Crystal; Symmetry; Case; Functional; Result
trigonal HgCuSe2; P3m1, #156; -; PET-OMAD-S (machine-learned potential); lowest optical phonon at the zone centre (negative if imaginary) 18.39 cm⁻¹
tetragonal BaCu2B2; I4/mmm, #139; -; MACE-MPA-0 (machine-learned potential); lowest optical phonon at the zone centre (negative if imaginary) 71.42 cm⁻¹
tetragonal Ta3CuZn2; P4/mmm, #123; -; DFT (r2SCAN); lowest optical phonon at the zone centre (negative if imaginary) 79.50 cm⁻¹
trigonal CaLaAuCu; P3m1, #156; -; DFT-PBEsol; "lowest optical phonon at the zone centre (negative if imaginary) 63.66 cm⁻¹; resistivity from phonons at 300 K (in the basal plane) 51.63 μΩ cm; resistivity from phonons at 300 K (along c) 56.59 μΩ cm; electron-phonon coupling constant λ 0.497; electrons' mean free path at 300 K 3.424 nm"
Y2C electride; R-3m; -; DFT (LDA); lowest optical phonon at the zone centre (negative if imaginary) 137.7 cm⁻¹
trigonal Mg5ZnS2Te4; P3m1, #156; +1.2% biaxial strain parallel to (0001); DFT-PBEsol; lowest optical phonon at the zone centre (negative if imaginary) 22.88 cm⁻¹
tetragonal La3Ga2; I4/mmm, #139; -3% biaxial strain parallel to (001); DFT (r2SCAN); lowest optical phonon at the zone centre (negative if imaginary) 41.73 cm⁻¹
trigonal ZrSn2S3Se3; P3m1, #156; uniaxially strained by +1.5% along [11-20], zero transverse strain; rVV10; lowest optical phonon at the zone centre (negative if imaginary) 20.88 cm⁻¹
rhombohedral Y2SH4; R-3m, #166; -; DFT-PBEsol; lowest optical phonon at the zone centre (negative if imaginary) 117.0 cm⁻¹
trigonal SiS2 (silicon disulfide); P3221, #154; -; DFT-PBEsol; "lowest optical phonon at the zone centre (negative if imaginary) 57.62 cm⁻¹; mean electronic relative permittivity 6.264; long-wavelength refractive index (mean over directions) 2.503; birefringence (extraordinary less ordinary index) 0.165"
PtNi4; I4/m; -3% uniaxial strain along [110]; SevenNet-0 (machine-learned potential); lowest optical phonon at the zone centre (negative if imaginary) 130.5 cm⁻¹
orthorhombic CoTeI; Pmmn, #59; uniaxial strain ∥ [100]: +0.8%; rVV10; lowest optical phonon at the zone centre (negative if imaginary) 51.35 cm⁻¹
tetragonal AgCuGa2Se4; I-42m, #121; fixed AgCuAl2Se4 cell; vdW-DF-cx; lowest optical phonon at the zone centre (negative if imaginary) 22.74 cm⁻¹
cubic Rb2LiScF6; Fm-3m, #225; -; DFT (r2SCAN); "lowest optical phonon at the zone centre (negative if imaginary) 103.5 cm⁻¹; mean electronic relative permittivity 2.227; long-wavelength refractive index (mean over directions) 1.492; birefringence (extraordinary less ordinary index) 0.000"
rhombohedral Ti3Cr2; R-3m, #166; -; DFT-PBEsol; lowest optical phonon at the zone centre (negative if imaginary) 171.0 cm⁻¹
tetragonal ordered CsK0.5Rb0.5S; P-4m2, #115; -; HSE03+SOC; lowest optical phonon at the zone centre (negative if imaginary) 38.19 cm⁻¹
orthorhombic BaO2 (barium peroxide); Cmcm, #63; -; DFT (r2SCAN); lowest optical phonon at the zone centre (negative if imaginary) 92.46 cm⁻¹
monoclinic ordered Ba0.5Sr0.5Bi5; C2/m, #12; -; DFT-PBEsol; lowest optical phonon at the zone centre (negative if imaginary) 16.46 cm⁻¹
K2NiF4-type barium orthostannate; -; uniaxial strain ∥ [110]: +2%; DFT-PBEsol; "lowest optical phonon at the zone centre (negative if imaginary) 78.43 cm⁻¹; mean electronic relative permittivity 4.406; long-wavelength refractive index (mean over directions) 2.099"
PdAuIn2; P4/mmm; at 15 GPa; DFT-PBEsol; lowest optical phonon at the zone centre (negative if imaginary) 84.25 cm⁻¹
cubic ScNbV4; F-43m, #216; -; DFT-PBEsol; lowest optical phonon at the zone centre (negative if imaginary) 75.41 cm⁻¹
orthorhombic HfTaSi; Ima2, #46; -; DFT-PBEsol; "lowest optical phonon at the zone centre (negative if imaginary) 109.8 cm⁻¹; electron-phonon coupling constant λ 0.379; electrons' mean free path at 300 K 5.326 nm"
La2Au3Ga; Pmm2; -; DFT-PBEsol; lowest optical phonon at the zone centre (negative if imaginary) 56.64 cm⁻¹
BaCaBiTaO6; R3; -; DFT (r2SCAN); "lowest optical phonon at the zone centre (negative if imaginary) 88.92 cm⁻¹; mean electronic relative permittivity 4.873; long-wavelength refractive index (mean over directions) 2.207; birefringence (extraordinary less ordinary index) -0.067"